Calculated properties

At the r2SCAN+rVV10 level, Ag2SiS3(001) (P21/c) covered by SnF4(001) (I4/mmm) shows a work of separation of 0.18 J/m², a shortest distance across of 2.67 Å and an interface dipole of 1.37 eV.
At the r2SCAN+rVV10 level, CsN3(110) (I4/mcm) covered by ScPt3(100) (Pm-3m) (remark: this method failed a lab check: work of separation) shows a work of separation of 0.30 J/m².
At the r2SCAN+rVV10 level, SnSe2(0001) (P-3m1) covered by BaAgP(0001) (P63/mmc) shows a work of separation of 0.87 J/m², a shortest distance across of 3.12 Å and an interface dipole of -3.66 eV.
According to r2SCAN with HSE06 band edges, the HfN/AlGaAs2(001) interface (remark: this method failed a lab check: a barrier's change between two contacts on one III–V crystal; this method failed a lab check: a barrier's change between two nitrides or other such compounds on Si or Ge) has an electron barrier of 1.10 eV and a hole barrier of 0.64 eV.
According to HSE06 + spin-orbit coupling, the SiGe (68.75% Ge)/SiGe (84.375% Ge) heterojunction on a (001) Ge substrate has an electron barrier from the first layer into the second of 0.180 eV, a hole barrier from the first layer into the second of -0.089 eV, a calculated first layer's gap of 0.753 eV and a calculated second layer's gap of 0.844 eV.
According to r2SCAN+rVV10, the interface between Au(111) and TiSi(210) has a work of separation of 2.25 J/m², a work of adhesion (at most twice the metal's surface energy) of 2.25 J/m², a contact angle of 33 degrees and a spacing of 1.98 Å.
According to r2SCAN+rVV10, Be(0001) (P63/mmc) covered by YB2(11-20) (P6/mmm) has a work of separation of 2.37 J/m², a shortest distance across of 2.02 Å and a contact potential of -2.39 eV.
At the DFT (r2SCAN) level, Ru2Si on Si(110), with segregated Sb shows an interface energy of -0.16 J/m².
At the r2SCAN+rVV10 level, an IrO2(110) contact to single-layer GeS (remark: the sheet didn't stay whole) shows a unrelaxed work of separation of 2.914 J/m², a spacing of 1.345 Å, a work function of the contact of 5.982 eV and a change of vacuum level on adding the sheet of -1.240 eV.
According to r2SCAN+rVV10, Rb2Se(111) (Fm-3m) covered by SrIn2P2(0001) (P63/mmc) has a work of separation of 0.38 J/m², a shortest distance across of 2.82 Å and an interface dipole of 3.49 eV.
According to DFT (r2SCAN), the Ta2B/6H-SiC(0001) interface has an interface energy of 2.55 J/m².
According to r2SCAN+rVV10, Mg2Ge(111) (Fm-3m) covered by Y3Ge4(001) (Cmcm) (remark: this method failed a lab check: work of separation) has a work of separation of 1.23 J/m².
At the r2SCAN+rVV10 with HSE06 band edges level, the Gd3BiO3(100) (C2/m)/ThNiSn(110) (F-43m) interface (remark: 4f levels left out) shows a valence offset (film less substrate) of 0.70 eV and a conduction offset (film less substrate) of 1.09 eV.
At the r2SCAN+rVV10 with HSE06 band edges level, PtSb(10-10) (P63/mmc)/ZnS(100) (F-43m) (remark: this method failed a lab check: a barrier's change between two metals on one substrate) shows an electron barrier of 1.87 eV and a hole barrier of 1.53 eV.
According to r2SCAN+rVV10, P63/mmc Pt2Si3(0001) on I4/mmm Ca4Bi2O(001) (remark: this method failed a lab check: work of separation) has a work of separation of 1.47 J/m².
According to r2SCAN+rVV10 with HSE06 band edges, P-4m2 Si3Ge(110) [diamond structure (100)] on I-42d ZnSiAs2(100), fit 3 (remark: not checked against measurements) has a valence offset (film less substrate) of -0.06 eV and a conduction offset (film less substrate) of -0.93 eV.